{"formula": "C10H2F4O2Se", "sg": "P-1", "xc": "r2SCAN+rVV10", "remark": "doubtful: it includes the strain energy of another functional's geometry", "E_f [eV per atom]": -0.44}
{"formula": "TlZn₇Ba₂", "sg": "P-4m2, no. 115", "xc": "DFT (PBEsol)", "E_f [eV per atom]": -0.17}
{"formula": "LaGeNbO₆", "sg": "P-31c, no. 163", "xc": "SevenNet-l3i5 (machine-learned potential)", "minimum optical phonon frequency ω_min at the Γ point (imaginary modes negative) [cm⁻¹]": 71.42}
{"formula": "Pt₂HfSe₅Te", "sg": "P3m1, no. 156", "xc": "rev-vdW-DF2", "density of states within about 0.2 eV of the Fermi energy [states/eV per atom]": 0.142}
{"formula": "Al₁₂Pt₃Co", "sg": "P4/mmm, no. 123", "case": "-1.5% isotropic strain within the (001) plane", "xc": "HSE06 hybrid DFT", "calculated band-gap energy [eV]": 0.00}
{"formula": "Sb₄TeSe₃I₄", "sg": "P3m1, no. 156", "xc": "rVV10", "second-order elastic constant C13 [GPa]": 14.81, "second-order elastic constant C33 [GPa]": 31.78, "second-order elastic constant C44 [GPa]": 10.84, "polycrystalline Poisson's ratio ν (Hill average)": 0.288}
{"formula": "TaFeBa₂O₆", "sg": "P4/mmm, no. 123", "case": "under biaxial strain of +1.6% in the (001) plane, other dimensions fixed", "xc": "DFT (PBEsol)", "remark": "not the ground state", "magnetization M [μB per atom]": 0.41}
{"formula": "Cs2Li4WO6", "sg": "P-3m1", "xc": "DFT (PBEsol)", "m_h* (harmonic average over directions) [m₀]": 1.952}
{"formula": "CdTi₄SiC₂", "sg": "P-6m2, no. 187", "xc": "r2SCAN meta-GGA", "E_f [eV per atom]": -0.78}
{"formula": "Co₃Ni₂Ge", "sg": "P-3m1, no. 164", "xc": "DFT (PBEsol)", "density [g/cm3]": 9.431, "avg. NN distance r_NN [Å]": 2.375, "a-axis lattice constant [Å]": 3.926, "c lattice constant [Å]": 4.837, "average of the 14 shortest interatomic distances from the Ni site [Å]": 2.564}
{"formula": "IrRbSbO₆", "sg": "P312, no. 149", "case": "fixed RbIrAsO₆ cell", "xc": "OFR2", "density of states within about 0.2 eV of the Fermi energy [states/eV per atom]": 0.926}
{"formula": "α-quartz GeO₂", "case": "-3% strain along [0001], no Poisson relaxation", "xc": "AM05", "total energy per atom referenced to zero strain [meV/atom]": 4.463, "uniaxial stress σ (positive in tension) [GPa]": -3.643}